Q: What does r2SCAN on r2SCAN+rVV10 geometries give for a Cl atom (in Cl4W; bonded to W, and to Hf of the surface; Cl-W 2.44 Å, Cl-surface Hf 2.73 Å; one of 2 alike) of the adsorbed product of the step O-H* + WCl5 → O-WCl4* + HCl on hydroxylated monoclinic HfO2(-111) surface (2.3 terminal OH/nm², 2.3 bridging OH/nm²) (coverage 0.76 per nm²) (remark: the product may have lower forms)?
A: The initial-state Bader charge of Cl (no core hole) is -0.62 e, the q_Bader(Cl) with the core hole (hole charge included) is 0.02 e, the increase in the adsorbate's Bader electron population with the core hole (an overestimate of the charge transfer) is 0.21 and the range (max − min) of Cl 2p3/2 shifts over like atoms in the initial-state approximation is 0.06 eV.